Within DFT (PBEsol), LiF in Fm-3m (at 12 GPa) (remark: doubtful) is found to have an average electron effective mass of 1.00 mₑ.
Within DFT (r2SCAN), antifluorite sodium sulphide in No. 225 is found to have an average electron effective mass of 0.31 mₑ.
Within DFT (PBEsol), Cs3LiF4 in Pm-3m is found to have an average electron effective mass of 0.55 mₑ.
Within DFT (PBEsol), ordered Mg$_{0.5}$Cd$_{0.5}$Se in No. 156 is found to have an average electron effective mass of 0.12 mₑ.
rhombohedral perovskite potassium niobate was studied in RPBE, where its average electron effective mass equals 1.37 mₑ.
LiH in Fm-3m was studied in DFT (PBE), where its average electron effective mass equals 0.29 mₑ.
Within DFT (PBE), B$_{2}$AsSb in No. 160 (under 2 GPa) is found to have an average electron effective mass of 0.30 mₑ.
Within DFT (PBE), zinc-blende aluminum phosphide (+1% biaxial (001) strain at constant perpendicular cell length) (remark: doubtful: the result may have an error that comes from the set-up or the analysis) is found to have an average electron effective mass of 0.34 mₑ.